HSE run on C16H14N4NiO6S4 in P-1 finished: theoretical Eg (direct) = 2.42 eV, theoretical band gap with SOC = 2.39 eV
r2SCAN shifted to the HSE06 gap run on CoRb3Rh2Se6 in C2/m, monoclinic finished: n(589 nm, E ⊥ ab) = 3.05, RI at 589 nm (along b) = 4.81, refractive index for 589 nm light polarised parallel to the a-axis = 4.81
r²SCAN run on AgYZn10 in Pmmm, orthorhombic finished: Y 4d partial density of states at the Fermi level per eV per Y atom = 1.05, Ag 4d partial density of states at the Fermi level per eV per Ag atom = 0.034, Zn 3d partial density of states at the Fermi level per eV per Zn atom = 0.007
r²SCAN run on Ba11(CN2)2N6 in P42/mnm finished: electron density-of-states effective mass = 0.64 mₑ, effective conduction band density of states (300 K) = 1.3e+19 cm^-3, gap to the next-higher conduction band = 0.12 eV, hole effective mass = 3.7 mₑ, hole DOS effective mass = 5.9 mₑ, 300 K effective density of valence-band states NV = 3.6e+20 cm^-3
r2SCAN+U run on Ba2Cu2RuO6 in Cm finished: atomic volume = 14.2 Å³/atom
r²SCAN run on Na2ScCrS4 in P2/m finished: atomic volume = 19.0 Å³/atom
r2SCAN+U+rVV10 run on KCuVCl6 in C2 finished: magnetic moment on the copper atom = -0.58 μB, magnetic moment on the vanadium atom = 1.71 μB
r2SCAN+rVV10 run on (NH4)2Zn(H2P2O7)2·2H2O in P-1 finished: stiffness coefficient c11 = 81.4 GPa, stiffness coefficient c12 = 9.5 GPa, stiffness coefficient c13 = 7.2 GPa, stiffness coefficient c22 = 56.6 GPa, stiffness coefficient c23 = 12.1 GPa, stiffness coefficient c33 = 59.5 GPa
r²SCAN run on CaF6Ga in Fm-3m, cubic finished: CIELAB lightness = 11, CIELAB red-green coordinate a* = -1, CIELAB b* = -16, CIELAB chroma C* = 16
r²SCAN run on CaInMgPt in Cmc2_1, orthorhombic finished: electronic density of states N(EF) with SO coupling = 0.37 per eV per atom
r2SCAN+rVV10 run on NbNi2Te3 in P2_1/m, monoclinic finished: nickel 3d occupation number per atom = 8.9, DOS-weighted average of E − EF over occupied Ni 3d states = -1.91 eV, niobium 4d occupation number per atom = 4.4, DOS-weighted average of E − EF over occupied Nb 4d states = -2.69 eV, tellurium 5s occupation number per atom = 1.8, DOS-weighted average of E − EF over occupied Te 5s states = -11.61 eV
r²SCAN run on B4Hf2Mn5 in Fmmm, orthorhombic finished: hafnium 5d occupation number per atom = 3.0, DOS-weighted average of E − EF over occupied Hf 5d states = -2.85 eV, manganese 3d occupation number per atom = 5.8, DOS-weighted average of E − EF over occupied Mn 3d states = -2.62 eV, boron 2p occupation number per atom = 2.7, DOS-weighted average of E − EF over occupied B 2p states = -3.75 eV
r²SCAN run on Cd2Na3O6Pt in C2/m, monoclinic finished: atomic volume = 12.3 Å³/atom
HSE run on CaCoO6Te in Cc, monoclinic finished: max. abs. magnetic moment per Co atom (within atomic spheres) = 0.93 μB
r²SCAN run on Ag2BaEuF2Se2 in P4mm, tetragonal finished: E_form = -2.23 eV atom⁻¹
r²SCAN run on Cu2F9Rb3Zn in P-3m1, trigonal finished: μ_0M_s = 0.11 T, spin polarization ratio at the Fermi level = -100 %
HSE run on MnO6TaTi in P4_2nm, tetragonal finished: max. abs. magnetic moment per Mn atom (within atomic spheres) = 3.37 μB
r²SCAN run on As2Ca2NRu2 in C2/m, monoclinic finished: Ru–N nearest-neighbor distance = 1.87 Å, Ru–As nearest-neighbor distance = 2.44 Å, Ca–N nearest-neighbor distance = 2.61 Å
r²SCAN run on AsCaO5Pd in P-1, triclinic finished: magnetization M = 0.00 μ_B/atom
r²SCAN run on BLaRu2Sn2 in P4/mmm, tetragonal (remark: metallic, and in good metals electrons carry most of the heat) finished: Pugh's ratio B/G = 1.65, longitudinal acoustic velocity = 5.36 km/s, shear wave velocity = 3.10 km/s, Debye-averaged speed of sound = 3.44 km/s, Debye temperature = 386 K, minimum phonon thermal conductivity = 0.91 W/m·K
r²SCAN run on Al3IrMg2 in P6_3/mmc, hexagonal finished: average Bader volume of Mg = 6.2 Å^3, average Bader volume of Ir = 43.3 Å^3, average Bader volume of Al = 14.7 Å^3
r²SCAN run on InPt2Sc in P4/mmm, tetragonal finished: unsigned quadrupole coupling constant (QCC) of In = 112 MHz, maximum indium nuclear quadrupole resonance (NQR) frequency = 18.7 MHz
r2SCAN+rVV10 run on C40H24S2 in P-1, triclinic finished: stiffness coefficient c11 = 17.0 GPa, stiffness coefficient c12 = 9.4 GPa, stiffness coefficient c13 = 9.6 GPa, stiffness coefficient c22 = 19.9 GPa, stiffness coefficient c23 = 6.5 GPa, stiffness coefficient c33 = 26.2 GPa
r²SCAN run on Sr5Zn2Al in I4/mcm finished: stiffness coefficient c11 = 37.6 GPa, stiffness coefficient c12 = 17.0 GPa, stiffness coefficient c13 = 16.9 GPa, stiffness coefficient c33 = 36.3 GPa, stiffness coefficient c44 = 18.3 GPa, stiffness coefficient c66 = 14.3 GPa